Formula; Case; Method; Remark; E(0/-1) − EV, with EV of Si0.75Ge0.25 [eV]
N added to a regular Si-Si bond near the interface of SiO2 on Si-strained Si0.75Ge0.25(001); depth in Si0.75Ge0.25 = 1.6 Å, relative to interface 1; hybrid DFT (HSE06); "one site in one model; a metastable level; its rebonding leaves an atom further out short of a bond; this method missed its lab check"; 0.46